{"compound": "monoclinic ZrO2", "system": "defect pair of Sr at the Zr position and a vacant O site, charge -1, spin 1/2, on the O site with 3 Zr at a mean 2.09 Å, about C1 symmetry, nucleus: Zr with 7 O at 2.04 to 2.29 Å, 3.53 Å from the atom with the most spin", "method": "DD-PBE0 on HSE06 geometries", "remark": "not checked against measurements", "⁹¹Zr quadrupole coupling constant CQ [MHz]": -22.4}